According to r2SCAN+rVV10, the reaction O-H* + MoF6 → O-MoF5* + HF on aminated m-HfO2(001) with 3.8 bridging NH2/nm² and 3.8 bridging OH/nm² (1.06 nm² cell) (remark: this method missed its lab check on barriers; a lower path may exist; includes a surface proton's move; the slab has a lower form) has an activation barrier (from the adsorbed state) of 0.87 eV.
At the RPBE//r2SCAN+rVV10 level, the reaction C6H5S* + H2O → PhSH + OH* at a full inhibitor layer of benzenethiol (bound by PhSH → C6H5S* + ½ H2; 5.4 per nm²) on clean (111) surface of copper (1.48 nm² cell) (remark: r2SCAN+rVV10 missed its lab check on layers' densities and losses; includes a rearrangement of the surface) shows an activation barrier (from the adsorbed state) of 0.39 eV.
At the optB88-vdW//r2SCAN+rVV10 level, the reaction O-H* + Hf(MeCp)2Me(OMe) → O-Hf(MeCp)2Me* + MeOH (Hf(MeCp)2Me(OMe) = methoxo(methyl)bis(methylcyclopentadienyl)hafnium) on TiN(111) ending in a complete oxygen layer at the would-be nitrogen sites, with every third O atom bonded to H (1.62 nm² cell) (remark: r2SCAN+rVV10 missed its lab check on barriers; the saddle may be that of another motion) shows an activation barrier (from the adsorbed state) of 1.85 eV and a transition-state energy (relative to the separated reactants) of 0.45 eV.
At the optB88-vdW//r2SCAN+rVV10 level, the reaction O-H* + Ir(MeCp)(chd) → O-Ir(MeCp)(chd·H)* (Ir(MeCp)(chd) = (1,3-cyclohexadiene)(methylcyclopentadienyl)iridium) on amorphous SiO2 with 4.1 OH per 100 Å² of surface (1.45 nm² cell) (remark: r2SCAN+rVV10 missed its lab check on barriers; one patch of a glass that a learned potential made; the saddle may be that of another motion; the slab has a lower form) shows an activation barrier (from the adsorbed state) of 0.79 eV and a transition-state energy (relative to the separated reactants) of -0.50 eV.
According to r2SCAN+rVV10, the reaction Ge-H* + MoOCl4 → Ge-Cl* + MoHOCl3 on Si0.5Ge0.5(100)-2×1 surface with one hydrogen atom bonded to each end of every dimer (1.22 nm² cell) (remark: this method missed its lab check on barriers; an electron probably moves on adsorption; one random arrangement of the alloy) has an activation barrier (from the adsorbed state) of 0.88 eV.
According to r2SCAN+rVV10, the reaction MoOF3* + H2 → MoHOF2* + HF on amorphous WO3 with a surface OH density of 4.1 per nm², a proxy for native tungsten oxide, with the product of O-H* + MoOF4 → O-MoOF3* + HF in place (1.46 nm² cell) (remark: not checked against measurements; one patch of a glass that a learned potential made; the precursor's own reaction is doubtful) has an activation barrier (from the adsorbed state) of 1.46 eV, a transition-state energy (relative to the separated reactants) of 1.34 eV, a reaction energy (from the separated reactants to the adsorbed products) of 1.13 eV, a reaction energy (from the separated reactants to the separated products) of 1.63 eV, a reaction energy (from the separated reactants to the separated products, with the surface annealed) of 1.34 eV and a desorption energy of the gaseous product of 0.50 eV.
At the HSE06-D3(BJ)//r2SCAN+rVV10 level, the reaction Ru(tmm)(CO)3 → Ru(tmm)(CO)2* + CO (Ru(tmm)(CO)3 = tricarbonyl(trimethylenemethane)ruthenium) on pristine amorphous Al2O3 (1.11 nm² cell) (remark: r2SCAN+rVV10 missed its lab check on barriers; one patch of a glass that a learned potential made; the adsorbed molecule has a nearly broken bond) shows an activation barrier (from the adsorbed state) of 1.32 eV.
According to HSE06-D3(BJ)//r2SCAN+rVV10, the reaction Si-H* + Hf(NMe2)4 → Si-NMe2* + HfH(NMe2)3 (Hf(NMe2)4 = tetrakis(dimethylamido)hafnium) on β-Si3N4(0001) with 6.0 Si-H and 6.0 NH per nm² (1.50 nm² cell) (remark: r2SCAN+rVV10 missed its lab check on barriers) has an activation barrier (from the adsorbed state) of 1.28 eV and a transition-state energy (relative to the separated reactants) of 0.30 eV.
At the optB88-vdW//r2SCAN+rVV10 level, the reaction C2F3O* + H2O → C2HF3O + OH* at a full inhibitor layer of CF3COOH (bound by CF3COOH → C2OF3* + O* + ½ H2; 3.4 per nm²) on bare W(110) (1.48 nm² cell) (remark: r2SCAN+rVV10 missed its lab check on layers' densities and losses) shows an activation barrier (from the adsorbed state) of 0.87 eV, a transition-state energy (relative to the separated reactants) of 0.04 eV, a reaction energy (from the separated reactants to the adsorbed products) of -0.58 eV, a reaction energy (from the separated reactants to the separated products) of 0.63 eV, a reaction energy (from the separated reactants to the separated products, with the surface annealed) of 0.52 eV and a desorption energy of the gaseous product of 1.22 eV.
According to r2SCAN+rVV10, the reaction Ru(PhEt)* + H2 → RuH(PhEt·H)* on amorphous MoO3 with 4.1 OH per nm² (a model of molybdenum's native oxide), carrying the product of Ru(PhEt)(Et-chd) → Ru(PhEt)* + Et-chd (1.46 nm² cell) (remark: not checked against measurements; a lower path may exist; a structure isn't fully relaxed; an approximate top, which may be no true saddle; includes a rearrangement of the surface; its electronic state is in doubt; one patch of a glass that a learned potential made; the precursor's own reaction is doubtful) has an activation barrier (from the adsorbed state) of 1.30 eV.
At the rev-vdW-DF2//r2SCAN+rVV10 level, the reaction Hf(NMe2)4 → HfC8H24N4(H)* (in which its N bonds to the surface's H, with what it took from the surface in brackets; Hf(NMe2)4 = tetrakis(dimethylamido)hafnium) on Ru(0001) with 1 ML of H in fcc hollow sites (1.01 nm² cell) (remark: r2SCAN+rVV10 missed its lab check on barriers) shows an activation barrier (from the adsorbed state) of 0.56 eV and a transition-state energy (relative to the separated reactants) of -0.35 eV.
At the optB88-vdW//r2SCAN+rVV10 level, the reaction C3H4F3S* → C3H3F3 + SH* at a full inhibitor layer of CF3C2H4SH (bound by CF3C2H4SH → C3H4SF3* + ½ H2; 5.9 per nm²) on clean (110) surface of molybdenum (1.54 nm² cell) (remark: r2SCAN+rVV10 missed its lab check on layers' densities and losses; from a constrained structure, not a true saddle; the products lie above the transition state; the saddle may be that of another motion) shows an activation barrier of 1.30 eV.
At the rev-vdW-DF2//r2SCAN+rVV10 level, the reaction C5H7O2* + H2O → Hacac + OH* at a full inhibitor layer of acetylacetone (enol) (bound by Hacac → C5H7O2* + ½ H2; 2.4 per nm²) on clean (111) surface of platinum (1.67 nm² cell) (remark: r2SCAN+rVV10 missed its lab check on layers' densities and losses; a higher saddle may lie on the way) shows an activation barrier (from the adsorbed state) of 1.44 eV and a transition-state energy (relative to the separated reactants) of 1.10 eV.
According to HSE06-D3(BJ)//r2SCAN+rVV10, the reaction Mo(CO)3(cht·H)* + H2 → MoH(CO)3* + cht·H2 on amorphous TiO2 at an OH density of 4.1 per nm² on which Mo(cht)(CO)3 has bound as O-Mo(CO)3(cht·H)* by taking H from a surface O-H* (1.46 nm² cell) (remark: not checked against measurements; one patch of a glass that a learned potential made) has an activation barrier (from the adsorbed state) of 1.05 eV, a transition-state energy (relative to the separated reactants) of 0.92 eV, a reaction energy (from the separated reactants to the adsorbed products) of -0.18 eV, a reaction energy (from the separated reactants to the separated products) of 0.74 eV, a reaction energy (from the separated reactants to the separated products, with the surface annealed) of 0.05 eV and a desorption energy of the gaseous product of 0.92 eV.